Relaxed structures from a DFT study of the etch step (*Ge)2(*GeH)Ge• + ClF3(g) → (*Ge)2(*GeH)GeF + ClF2(g) (the dangling bond taking F from ClF3) on Ge(100)-(2×1), with one H on each dimer atom

They can include metastable forms, forms that only their symmetry keeps from distorting, and reference structures, such as a clean host or a free molecule. Many lattices were held, and may come from another functional. Learned potentials proposed many of the starting structures, and made any amorphous part.

A slab (1 Cl, 3 F, 56 Ge and 23 H atoms, net moment 1 μB), relaxed in r2SCAN+rVV10 with the first 32 atoms held:
83
Lattice="11.3135 0 0 0 11.3135 0 0 0 27.5" pbc="T T F"
H 3.677 0.849 6.007
H 9.331 0.846 6
H 4.808 1.98 6.007
H 10.467 1.982 6
H 0.846 3.674 6
H 6.505 3.677 6.007
H 1.982 4.811 6
H 7.637 4.808 6.007
H 3.674 6.503 6
H 9.334 6.505 6.007
H 4.811 7.639 6
H 10.465 7.637 6.007
H 0.849 9.334 6.007
H 6.503 9.331 6
H 1.98 10.465 6.007
H 7.639 10.467 6
Ge 2.828 0 6.937
Ge 8.485 0 6.937
Ge 0 2.828 6.937
Ge 5.657 2.828 6.937
Ge 2.828 5.657 6.937
Ge 8.485 5.657 6.937
Ge 0 8.485 6.937
Ge 5.657 8.485 6.937
Ge 1.414 1.414 8.352
Ge 7.071 1.414 8.352
Ge 4.243 4.243 8.352
Ge 9.899 4.243 8.352
Ge 1.414 7.071 8.352
Ge 7.071 7.071 8.352
Ge 4.243 9.899 8.352
Ge 9.899 9.899 8.352
Ge 11.291 0.021 9.764
Ge 8.507 2.805 9.766
Ge 2.809 2.851 9.766
Ge 0.024 5.631 9.764
Ge 5.632 5.683 9.768
Ge 2.857 8.459 9.768
Ge 8.463 8.506 9.767
Ge 5.682 11.288 9.764
Ge 4.244 1.411 11.102
Ge 7.07 4.244 11.107
Ge 9.898 7.067 11.104
Ge 1.417 9.9 11.103
Ge 9.896 1.408 11.272
Ge 1.425 4.252 11.267
Ge 4.255 7.08 11.286
Ge 7.059 9.884 11.272
Ge 5.657 2.826 12.472
Ge 8.481 5.658 12.477
Ge 0.006 8.478 12.467
Ge 2.84 11.303 12.47
Ge 0.011 2.827 12.725
Ge 8.475 11.298 12.738
Ge 2.833 5.672 12.754
Ge 5.656 8.487 12.788
Ge 1.493 1.324 14.016
Ge 6.991 1.49 14.036
Ge 4.3 4.157 14.026
Ge 9.826 4.312 14.021
Ge 1.349 7.166 14.04
Ge 9.986 9.814 14.025
Ge 7.177 7.018 14.073
Ge 4.161 9.989 14.072
Ge 5.121 0.549 15.327
Ge 3.348 2.297 15.299
Ge 7.971 3.345 15.297
Ge 6.177 5.121 15.274
Ge 10.803 6.176 15.289
F 4.434 7.09 15.318
Ge 9.059 7.949 15.329
Ge 2.311 9.004 15.336
Ge 0.536 10.774 15.298
Cl 5.544 8.315 16.507
H 2.932 2.704 16.727
H 8.384 2.941 16.728
H 11.19 5.77 16.727
H 0.099 11.215 16.713
H 5.5 0.192 16.772
H 8.693 8.337 16.77
H 2.606 8.654 16.799
F 5.863 5.238 16.992
F 6.535 9.388 17.47

A slab (1 Cl, 3 F, 56 Ge and 23 H atoms, net moment 1 μB), relaxed in r2SCAN+rVV10 with the first 32 atoms held:
83
Lattice="11.3135 0 0 0 11.3135 0 0 0 27.5" pbc="T T F"
H 3.677 0.849 6.007
H 9.331 0.846 6
H 4.808 1.98 6.007
H 10.467 1.982 6
H 0.846 3.674 6
H 6.505 3.677 6.007
H 1.982 4.811 6
H 7.637 4.808 6.007
H 3.674 6.503 6
H 9.334 6.505 6.007
H 4.811 7.639 6
H 10.465 7.637 6.007
H 0.849 9.334 6.007
H 6.503 9.331 6
H 1.98 10.465 6.007
H 7.639 10.467 6
Ge 2.828 0 6.937
Ge 8.485 0 6.937
Ge 0 2.828 6.937
Ge 5.657 2.828 6.937
Ge 2.828 5.657 6.937
Ge 8.485 5.657 6.937
Ge 0 8.485 6.937
Ge 5.657 8.485 6.937
Ge 1.414 1.414 8.352
Ge 7.071 1.414 8.352
Ge 4.243 4.243 8.352
Ge 9.899 4.243 8.352
Ge 1.414 7.071 8.352
Ge 7.071 7.071 8.352
Ge 4.243 9.899 8.352
Ge 9.899 9.899 8.352
Ge 11.285 0.03 9.771
Ge 2.806 2.848 9.764
Ge 8.503 2.815 9.772
Ge 0.023 5.631 9.765
Ge 5.649 5.671 9.763
Ge 2.846 8.461 9.765
Ge 8.462 8.502 9.765
Ge 5.679 11.292 9.765
Ge 4.24 1.414 11.095
Ge 7.077 4.246 11.123
Ge 9.889 7.058 11.096
Ge 1.404 9.891 11.095
Ge 4.254 7.068 11.244
Ge 9.896 1.435 11.278
Ge 1.422 4.244 11.262
Ge 7.072 9.899 11.259
Ge 5.65 2.824 12.48
Ge 8.495 5.662 12.509
Ge 11.295 8.46 12.47
Ge 2.822 11.302 12.456
Ge 8.48 0.002 12.725
Ge 2.852 5.65 12.714
Ge 5.637 8.493 12.719
Ge 0.016 2.848 12.753
Ge 1.501 1.322 14.014
Ge 6.976 1.473 14.024
Ge 7.139 7.036 14.034
Ge 1.363 7.145 13.982
Ge 9.991 9.832 14.013
Ge 4.151 9.98 14.023
Ge 4.294 4.143 14.051
Ge 9.833 4.333 14.086
Ge 6.231 5.088 15.228
Ge 5.118 0.518 15.313
Ge 3.339 2.271 15.315
Ge 7.974 3.289 15.315
Ge 8.912 8.099 15.337
Ge 2.284 8.998 15.294
Ge 0.535 10.781 15.291
Ge 10.266 6.079 15.802
H 2.88 2.642 16.736
H 0.21 6.122 16.694
H 2.682 8.634 16.739
H 8.402 8.599 16.705
H 0.138 11.173 16.731
H 5.508 0.12 16.751
H 8.295 2.872 16.757
F 5.766 5.557 16.899
F 9.063 5.445 16.993
Cl 5.302 3.592 18.11
F 4.93 2.161 18.864

A slab (1 Cl, 3 F, 56 Ge and 23 H atoms, net moment 1 μB), relaxed in r2SCAN+rVV10 with the first 32 atoms held:
83
Lattice="11.3135 0 0 0 11.3135 0 0 0 27.5" pbc="T T F"
H 3.677 0.849 6.007
H 9.331 0.846 6
H 4.808 1.98 6.007
H 10.467 1.982 6
H 0.846 3.674 6
H 6.505 3.677 6.007
H 1.982 4.811 6
H 7.637 4.808 6.007
H 3.674 6.503 6
H 9.334 6.505 6.007
H 4.811 7.639 6
H 10.465 7.637 6.007
H 0.849 9.334 6.007
H 6.503 9.331 6
H 1.98 10.465 6.007
H 7.639 10.467 6
Ge 2.828 0 6.937
Ge 8.485 0 6.937
Ge 0 2.828 6.937
Ge 5.657 2.828 6.937
Ge 2.828 5.657 6.937
Ge 8.485 5.657 6.937
Ge 0 8.485 6.937
Ge 5.657 8.485 6.937
Ge 1.414 1.414 8.352
Ge 7.071 1.414 8.352
Ge 4.243 4.243 8.352
Ge 9.899 4.243 8.352
Ge 1.414 7.071 8.352
Ge 7.071 7.071 8.352
Ge 4.243 9.899 8.352
Ge 9.899 9.899 8.352
Ge 11.291 0.025 9.763
Ge 2.812 2.848 9.765
Ge 8.51 2.809 9.766
Ge 0.009 5.64 9.766
Ge 5.636 5.682 9.766
Ge 2.856 8.463 9.762
Ge 8.465 8.495 9.768
Ge 5.683 11.287 9.769
Ge 4.252 1.421 11.105
Ge 7.082 4.253 11.099
Ge 9.889 7.065 11.126
Ge 1.421 9.905 11.089
Ge 1.41 4.241 11.247
Ge 9.901 1.417 11.266
Ge 4.238 7.067 11.267
Ge 7.074 9.88 11.267
Ge 2.835 0.006 12.466
Ge 5.679 2.856 12.476
Ge 8.474 5.64 12.521
Ge 0.009 8.494 12.46
Ge 0.02 2.83 12.728
Ge 2.817 5.659 12.72
Ge 8.494 11.295 12.716
Ge 5.642 8.477 12.751
Ge 1.518 1.347 14.029
Ge 6.982 1.457 14
Ge 4.325 4.186 14.009
Ge 1.329 7.153 14.019
Ge 10.002 9.832 14.015
Ge 4.154 9.984 14.038
Ge 9.859 4.31 14.061
Ge 7.166 7.02 14.087
Ge 5.123 0.535 15.299
Ge 3.39 2.328 15.303
Ge 8.115 3.141 15.333
Ge 10.81 6.192 15.325
Ge 9.071 7.987 15.325
Ge 2.292 9.012 15.297
Ge 0.543 10.797 15.296
Ge 6.715 5.169 15.716
H 5.544 0.148 16.732
H 2.984 2.676 16.748
H 8.568 2.664 16.727
H 2.68 8.624 16.739
H 0.138 11.176 16.737
F 5.348 5.123 16.815
H 11.226 5.813 16.759
H 8.712 8.432 16.754
F 7.868 5.804 16.97
Cl 9.048 4.899 18.908
F 9.902 4.294 20.187

A slab (1 Cl, 3 F, 56 Ge and 23 H atoms, net moment 1 μB), relaxed in r2SCAN+rVV10 with the first 32 atoms held:
83
Lattice="11.3135 0 0 0 11.3135 0 0 0 27.5" pbc="T T F"
H 3.677 0.849 6.007
H 9.331 0.846 6
H 4.808 1.98 6.007
H 10.467 1.982 6
H 0.846 3.674 6
H 6.505 3.677 6.007
H 1.982 4.811 6
H 7.637 4.808 6.007
H 3.674 6.503 6
H 9.334 6.505 6.007
H 4.811 7.639 6
H 10.465 7.637 6.007
H 0.849 9.334 6.007
H 6.503 9.331 6
H 1.98 10.465 6.007
H 7.639 10.467 6
Ge 2.828 0 6.937
Ge 8.485 0 6.937
Ge 0 2.828 6.937
Ge 5.657 2.828 6.937
Ge 2.828 5.657 6.937
Ge 8.485 5.657 6.937
Ge 0 8.485 6.937
Ge 5.657 8.485 6.937
Ge 1.414 1.414 8.352
Ge 7.071 1.414 8.352
Ge 4.243 4.243 8.352
Ge 9.899 4.243 8.352
Ge 1.414 7.071 8.352
Ge 7.071 7.071 8.352
Ge 4.243 9.899 8.352
Ge 9.899 9.899 8.352
Ge 11.291 0.026 9.763
Ge 2.813 2.847 9.766
Ge 8.511 2.809 9.766
Ge 0.011 5.637 9.765
Ge 5.635 5.682 9.766
Ge 2.854 8.465 9.762
Ge 8.467 8.495 9.768
Ge 5.683 11.287 9.769
Ge 4.252 1.42 11.106
Ge 7.083 4.255 11.096
Ge 9.889 7.062 11.121
Ge 1.419 9.905 11.089
Ge 1.41 4.238 11.247
Ge 9.901 1.417 11.267
Ge 4.234 7.067 11.266
Ge 7.073 9.878 11.266
Ge 2.834 0.005 12.467
Ge 5.684 2.853 12.473
Ge 8.473 5.642 12.517
Ge 0.007 8.491 12.457
Ge 0.019 2.829 12.73
Ge 2.815 5.66 12.721
Ge 5.639 8.476 12.749
Ge 8.493 11.293 12.715
Ge 1.517 1.344 14.031
Ge 6.984 1.456 14
Ge 4.32 4.179 14.002
Ge 1.325 7.152 14.02
Ge 10.002 9.828 14.012
Ge 4.151 9.981 14.038
Ge 9.855 4.312 14.055
Ge 7.161 7.018 14.085
Ge 5.124 0.531 15.299
Ge 3.386 2.324 15.305
Ge 8.113 3.146 15.329
Ge 10.802 6.192 15.323
Ge 9.064 7.987 15.321
Ge 2.29 9.011 15.298
Ge 0.539 10.794 15.295
Ge 6.702 5.167 15.712
H 5.545 0.145 16.733
H 2.983 2.684 16.747
H 8.576 2.673 16.721
H 2.678 8.622 16.74
H 0.132 11.173 16.735
F 5.329 5.109 16.803
H 11.216 5.812 16.757
H 8.707 8.433 16.75
F 7.839 5.82 16.972
Cl 8.958 4.866 18.898
F 9.776 4.219 20.183
